DFT results

## Ti₂Pt₃Zn(100) surface (No. 12), d_slab = 4.1 Å
HSE06 results
calculated energy band gap: 0.00 eV